Computed values

HSE06 hybrid DFT predicts that P substituting for B in Pt3B in P6322 (1 in 6) has a density of states N(E) averaged over approximately EF ± 0.4 eV of 0.291 states/eV per atom.
HSEsol gives the LaNi2Ga(11-20) surface in R-3m (12.4 Å film) a density of states N(E) averaged over approximately EF ± 0.2 eV of 0.514 states/eV per atom.
MACE-MPA-0 (machine-learned potential) predicts that mercury replacing gallium (site 1 of 3) in Ca4MgGa3 in P4/mmm (1 in 12) has a substitution energy of -0.04 eV.
HSE06 hybrid DFT predicts that the Ca4AgCuN2(110) surface in Amm2 (5.7 Å film) (remark: doubtful: it includes the strain energy of another functional's geometry) has an E_surf of 0.99 J/m2.
r2SCAN+SOC gives the Fe3Co2(001) surface in I4/mmm (7.0 Å film) a density of states N(E) averaged over approximately EF ± 0.2 eV of 0.903 states/eV per atom, a maximum spin magnetic moment on a single atom of 3.204 μB and a maximum absolute site-resolved orbital moment m_orb of 0.090 μB.
r2SCAN+rVV10 predicts that the Cr2InCl6(11-20) surface in P-31m (12.4 Å film) (remark: doubtful: it includes the strain energy of another functional's geometry) has an E_surf of 0.21 J/m2.
r2SCAN meta-GGA predicts that S substituting for I (next to 2 In, 1 Na and 3 Rb) in Rb2NaInI4 in P2/m (1 in 16) has a M_tot per cell of 1 μB and a maximum spin magnetic moment on a single atom of 0.204 μB.
r2SCAN meta-GGA predicts that neutral interstitial zinc in Be2Zn5S4Se3 in R3m (56-atom cell) has a M_tot per cell of 0.000 μB and a maximum spin magnetic moment on a single atom of 0.000 μB.
MACE-MPA-0 (machine-learned potential) predicts that V6IrRh3 in Amm2 has a GH of 62.04 GPa, an isotropic Young's modulus in the Voigt–Reuss–Hill (VRH) scheme of 167.6 GPa, a max. Γ phonon freq. (computed cell) of 261.0 cm-1, an energy of mixing ΔE_mix (reference states: V3Rh2 and V3Ir2, both in space group I4/mmm) of -5.838 meV atom⁻¹, a Poisson's ratio (Hill) of 0.351 and a longitudinal acoustic velocity (polycrystalline average) of 5.250 km s⁻¹.
DFT (PBEsol) predicts that Sc3Zn2Ga in P-3m1 has a compression modulus of 85 GPa.
DFT (PBEsol) gives the (001) surface of La3Pt3P2 in Cmcm (7.7 Å film) an E_surf of 1.25 J/m2.
DFT (PBEsol) predicts that a (101) film of TaAu (about 8 Å thick ({221} on the underlying cubic axes)) has a workfunction of 4.41 eV.
r2SCAN+rVV10 gives the KFeMo2O8(10-10) surface in P-3m1 (14.8 Å film) (remark: doubtful: it includes the strain energy of another functional's geometry) an E_surf of 1.85 J/m2.
HSE06 hybrid DFT predicts that the (110) surface of MgCdSSe in P4/mmm (13.6 Å film) has an average nearest-neighbor distance of 2.652 Å, a separation of the film's two opposite outermost atomic planes of 11.45 Å and a smallest interatomic separation of 2.480 Å.
OFR2 predicts that Ru2P3N in Pm has a density of states N(E) averaged over approximately EF ± 0.4 eV of 0.181 states/eV per atom and an energy of mixing ΔE_mix (reference states: RuN2 and RuP2, both in space group Pnnm) of 139.9 meV atom⁻¹.
r2SCAN meta-GGA predicts that alpha-YC2 has a density of states N(E) averaged over approximately EF ± 0.4 eV of 0.242 states/eV per atom.
PET-OMat-S (machine-learned potential) predicts that the ScCuSSe(100) surface in C2/m (18.6 Å film) has an E_surf of 0.29 J/m2.
vdW-DF gives the MgHgS2(010) surface in Pmc21 (7.0 Å film) (remark: doubtful: it includes the strain energy of another functional's geometry) an E_surf of 0.37 J/m2.
r2SCAN meta-GGA predicts that TaVPt2 in C2/m has a density of 17.03 g/cm³, an average nearest-neighbor distance of 2.667 Å, a cell length a of 9.079 Å, a b-axis lattice constant of 5.453 Å, a length of lattice vector c of 6.676 Å and a conventional-cell β of 132.8 °.
DFT (PBEsol) gives MnCrGa in Fmm2 a V/N of 11.7 Å3/atom.
r2SCAN meta-GGA predicts that N substituting for C in Ni6Zn2C in P4/mmm (1 in 4) has a density of states N(E) averaged over approximately EF ± 0.4 eV of 0.596 states/eV per atom.
PBEsol+D3(BJ) predicts that the BaAs3(010) surface in P21/c (15.7 Å film) (remark: doubtful: it includes the strain energy of another functional's geometry) has an E_surf of 0.74 J/m2.
SCAN predicts that cobalt replacing chromium in WCr4Al in F-43m (1 in 16) (remark: doubtful: it includes the strain energy of another functional's geometry) has a substitution energy of 0.53 eV.
RS-DDH gives K2UO4 in I4/mmm a theoretical widest DOS gap near the Fermi level EF of 5.091 eV and a theoretical energy separation between the highest filled and lowest empty states of 5.091 eV.
DFT (PBEsol) predicts that Li2SrAsH in Cmcm has a ΔEf of -0.78 eV/atom.
r2SCAN meta-GGA predicts that CaPd3Au in Imma has a density of states N(E) averaged over approximately EF ± 0.4 eV of 0.513 states/eV per atom.
r2SCAN meta-GGA predicts that the CeRu2P2(100) surface in I4/mmm (6.0 Å film) (remark: doubtful: the cell's symmetry or starting geometry may have kept it from a lower structure) has a workfunction of 4.11 eV.
DFT-LDA gives the (100) surface of YCu2Ga2 in P4/nmm (4.0 Å film) a workfunction of 4.37 eV.
rev-vdW-DF2 gives LaYAgAl in P4mm a theoretical band gap of 0.00 eV.
DFT (PBEsol) predicts that cadmium replacing gadolinium in zircon GdVO4 (1 in 6) has a cell length a of 7.168 Å, a length of lattice vector c of 6.311 Å, an average of the 8 shortest interatomic distances from the doping site of 2.433 Å and a volume change per atom of -0.233 %.
HSE12 predicts that a neutral Nb vacancy in TiNb2Sb in P42/mmc (32-atom cell) has a density of states N(E) averaged over approximately EF ± 0.4 eV of 0.654 states/eV per atom.
DFT (PBEsol) gives In6GaTe6Se in Cm a density of states N(E) averaged over approximately EF ± 0.4 eV of 0.433 states/eV per atom.